Calculated properties

| formula | space group | case | functional | remark | result |
|---|---|---|---|---|---|
| PdTe2 | P-3m1 | - | r²SCAN+rVV10 | - | ∂Pa/∂T at constant strain at 300 K 2.5 MPa/K; thermal pressure slope ∂Pth/∂T along b at 300 K 2.5 MPa/K; temperature derivative of thermal pressure in the c direction at 300 K 2.1 MPa/K |
| TiNbSbO6 | P-1 | p-type carriers | r²SCAN + SOC | - | Seebeck coefficient S at T = 900 K and doping concentration 1e+18 cm⁻³ 722 μV/K; Seebeck coefficient S at T = 900 K and doping concentration 1e+19 cm⁻³ 523 μV/K; Seebeck coefficient S at T = 900 K and doping concentration 1e+20 cm⁻³ 326 μV/K; Seebeck coefficient S at T = 900 K and doping concentration 1e+21 cm⁻³ 139 μV/K |
| δ1-LiZnPO4 | - | - | r²SCAN | - | average on-site IFC (Li) 72 N/m; average on-site IFC (Zn) 188 N/m; average on-site IFC (P) 1025 N/m; average on-site IFC (O) 349 N/m |
| NaCuTiS3 | Pnma | - | r²SCAN + SOC | The undoped crystal's own electrons and holes change the coefficient by 10 μV/K or more up to 10¹⁸ per cm³ at 300 K, up to 10²⁰ at 600 K and up to 10²⁰ at 900 K, and the second set's often at heavier doping and lower temperature too. Those values hang on the gap, and on giving electrons and holes the same relaxation time. r2SCAN usually makes a gap too narrow. HSE06 gives these bands a gap of 0.96 eV | electrical conductivity per relaxation time σ/τ of the undoped material at 300 K 0.021 ×10¹⁸ per Ω m s; electrical conductivity per relaxation time σ/τ of the undoped material at 600 K 0.74 ×10¹⁸ per Ω m s; electrical conductivity per relaxation time σ/τ of the undoped material at 900 K 2.6 ×10¹⁸ per Ω m s |
| Ca2YAgS4 | P2/m | - | r²SCAN | - | vibrational Helmholtz energy A_vib at 50 K 32 meV/atom; vibrational Helmholtz energy A_vib at 100 K 27 meV/atom; vibrational Helmholtz energy A_vib at 200 K 7 meV/atom; vibrational Helmholtz energy A_vib at 298 K -23 meV/atom; vibrational Helmholtz energy A_vib at 600 K -159 meV/atom; vibrational Helmholtz energy A_vib at 1000 K -399 meV/atom |
| BaSr2CaSe4 | P2/m | - | r²SCAN+rVV10 | - | largest phonon frequency in the Brillouin zone 219 cm^-1; highest Γ-point LO phonon wavenumber 219 cm^-1; average phonon frequency 119 cm^-1; Debye temperature from the mean phonon frequency 229 K; largest phonon band gap 0 cm^-1; phonon zero-point energy EZP 22.2 meV/atom |
| scheelite-type YVO4 | I4_1/a | - | r²SCAN | - | hole Fröhlich polaron binding energy 258 meV; binding energy Eb of the Frohlich electron polaron 292 meV |
| chlorspodiosite (Ca2(PO4)Cl) | - | conduction-band electrons | HSE06 + SOC | - | Seebeck coefficient S at T = 600 K and doping concentration 1e+18 cm⁻³ -496 μV/K; Seebeck coefficient S at T = 600 K and doping concentration 1e+19 cm⁻³ -300 μV/K; Seebeck coefficient S at T = 600 K and doping concentration 1e+20 cm⁻³ -127 μV/K |
| Ca2SiSe4 | Ama2 | - | r²SCAN+rVV10 | - | cv at 298 K 0.381 J/g·K |
| ordered Ba0.5Ca0.5As | P-62m | conduction-band electrons | HSE06 + SOC | - | Seebeck coefficient S at T = 300 K and doping concentration 1e+18 cm⁻³ -490 μV/K; Seebeck coefficient S at T = 300 K and doping concentration 1e+19 cm⁻³ -301 μV/K; Seebeck coefficient S at T = 300 K and doping concentration 1e+20 cm⁻³ -152 μV/K; Seebeck coefficient S at T = 300 K and doping concentration 1e+21 cm⁻³ -14 μV/K |
| Li2B2S5 | Cmcm | - | HSE | - | high-frequency dielectric constant ε∞ 3.71; refractive index n 1.93; birefringence 0.371; normal-incidence reflectivity from ε∞ 0.100; electronic dipole polarizability 20.2 Å³ per formula unit |
| CuZn2AlTe4 | I-42m | p-type carriers | HSE06 + SOC | - | Seebeck coefficient S at T = 300 K and doping concentration 1e+18 cm⁻³ 453 μV/K; Seebeck coefficient S at T = 300 K and doping concentration 1e+19 cm⁻³ 261 μV/K; Seebeck coefficient S at T = 300 K and doping concentration 1e+20 cm⁻³ 101 μV/K; Seebeck coefficient S at T = 300 K and doping concentration 1e+21 cm⁻³ 32 μV/K |
| BaSrZr2O6 | Cmmm | - | r²SCAN | has imaginary modes; without LO-TO splitting | highest Γ-point phonon frequency 775 cm^-1 |
| CeMg2H7 | P4_12_12 | - | r²SCAN | - | net magnetic moment μ 0.1 μB/atom |
| NaSmTe2 | R-3m | - | r²SCAN | 4f levels left out | (∂Eg/∂T)_V at 300 K -0.30 meV/K; electron-phonon zero-point renormalization of the band gap (fixed lattice) -70 meV; explicit electron-phonon contribution to the Eg shift at 300 K (zero-point plus thermal) -133 meV |
| Cu7Ag | P4/mmm | - | r²SCAN | - | largest phonon frequency in the Brillouin zone 251 cm^-1; average phonon frequency 159 cm^-1; Debye temperature from the mean phonon frequency 305 K; largest phonon band gap 0 cm^-1; phonon zero-point energy EZP 29.6 meV/atom; cv at 298 K 0.342 J/g·K |
| ordered Ga0.25Al1.75O3 | R-3 | - | r²SCAN | - | ∂Pa/∂T at constant strain at 300 K 4.2 MPa/K; thermal pressure slope ∂Pth/∂T along b at 300 K 4.2 MPa/K; temperature derivative of thermal pressure in the c direction at 300 K 4.2 MPa/K |
| CrGeSe3 | P2_1/m | - | HSE | - | high-frequency dielectric constant ε∞ 12.8; refractive index n 3.58; birefringence 0.998; normal-incidence reflectivity from ε∞ 0.318; electronic dipole polarizability 20.7 Å³ per formula unit |
| Sr4SeS3 | C2/m | at 600 K | r²SCAN+rVV10 | - | heat-carrier mean free path (median) 21 nm; median velocity of the phonons responsible for heat conduction 2.5 km/s; median heat-carrier lifetime 8.1 ps |
| Sc2SiO5 | I4_1/amd | - | r²SCAN | - | √⟨u²⟩ per Cartesian component for Sc at 0 K 0.043 angstrom; √⟨u²⟩ per Cartesian component for Si at 0 K 0.039 angstrom; √⟨u²⟩ per Cartesian component for O at 0 K 0.056 angstrom |
| Sc4Co7Ge6 | Im-3m | - | r²SCAN | - | αV/3 at 100 K 6.4 ppm/K; αV/3 at 200 K 10.3 ppm/K; αV/3 at 300 K 11.5 ppm/K; αV/3 at 400 K 12.0 ppm/K; αV/3 at 500 K 12.2 ppm/K; αV/3 at 700 K 12.5 ppm/K |
| RbSmMgS3 | P2_1/m | Rb 3d5/2 core level | HSE | - | binding energy with respect to the top of the valence band 107.52 eV |
| Rb2PtS2 | Immm | - | r²SCAN+rVV10 and r²SCAN | - | wavenumber of the most intense infrared band 305 cm^-1; integrated intensity of the strongest infrared absorption band 339 km/mol; total integrated IR intensity 594 km/mol; largest ωLO among the polar modes 335 cm^-1 |
| BaSb3 | C2/m | - | r²SCAN+rVV10 | without LO-TO splitting | highest Γ-point phonon frequency 168 cm^-1 |